Computed values

| crystal | symmetry | case | theory | remark | result |
|---|---|---|---|---|---|
| K3AlP2 | P-1 | Si on Al's site, site 2i at 0.34 0.61 0.99 | DD-RSH-CAM | further charges may be stable | (+1/0) thermodynamic transition level above the valence band edge 1.63 eV; (+1/0) thermodynamic transition level below the conduction band edge 0.27 eV |
| monoclinic InAsSe<sub>3</sub> | C2/m | Mg<sub>In</sub> defect | HSE06 | further charges may be stable | (0/-1) thermodynamic transition level above the valence band edge 0.18 eV; (0/-1) thermodynamic transition level below the conduction band edge 0.69 eV |
| α-quartz GeO2 | P3121 | Hf on Ge's site next to a vacancy of Ge | r²SCAN | Hf_Ge–v_Ge(-2) can rearrange into a lower defect; Hf_Ge–v_Ge(-4) may not be converged | (-2/-4) thermodynamic transition level above the valence band edge 3.65 eV |
| monoclinic Ba<sub>2</sub>GeTe<sub>2</sub>Se<sub>2</sub> | P2<sub>1</sub>/m | V<sub>Ba</sub> defect, site 2e at 0.23 0.25 0.56 | DD-RSH-CAM | - | (0/-2) thermodynamic transition level above the valence band edge 0.64 eV; (0/-2) thermodynamic transition level below the conduction band edge 1.29 eV |